Calculated properties

| Compound | Symmetry | System | Theory | Remark | Result |
|---|---|---|---|---|---|
| In<sub>2</sub>Ga<sub>3</sub>AlP<sub>6</sub> | Cm | +0.8% (100) biaxial strain | DFT (PBEsol) | - | theoretical smallest direct gap 1.095 eV |
| Cd<sub>4</sub>ZnSe<sub>4</sub>Te | R3m | - | Stillinger-Weber (force field) | - | lowest optical phonon at the zone centre (negative if imaginary) 33.99 cm⁻¹ |
| Sr2BiTaO6 | I4/m | - | DFT (PBE) | doubtful: it includes the strain energy of another functional's geometry | energy of formation -2.53 eV/atom |
| CuNi | P-6m2 | - | LDA (VWN) | doubtful | net moment 0.00 μB/atom |